DFT results

Crystal & Space group & Theory & Directionally averaged hole effective mass (harmonic mean) [m_0] \\
\hline
SrMgO2 & P3121 & r2SCAN & 3.308 \\